We ran r2SCAN+rVV10 with HSE06 band edges on fcc Cu (110)/M'-GdTaO₄ (001), lattice match 3 (remark: this method failed a lab check: a barrier's change between two metals on one substrate; 4f levels left out) and found that its n-type Schottky barrier is 1.05 eV and its p-type Schottky barrier is 4.55 eV.
When orthorhombic Ag₂SeO₄ (011) with an orthorhombic ScAlN₂ (010) [wurtzite (10-10)] overlayer is calculated with r2SCAN+rVV10 with HSE06 band edges, the hole barrier from ScAlN₂ into Ag₂SeO₄ is 1.03 eV and the electron barrier from Ag₂SeO₄ into ScAlN₂ is 3.20 eV.